B2PSb (space group R3m) | DFT (PBEsol) | calculated HOMO-LUMO gap: 0.182 eV
InGa4NAs4 (space group Cm), (010) surface, 5.9 Å film | HSE06 hybrid DFT | electron affinity: 4.29 eV